Calculated properties

Al5C3N [P63mc], -1.5% biaxial strain in the (10-10) plane
functional: HSE12s
theoretical smallest direct gap: 2.320 eV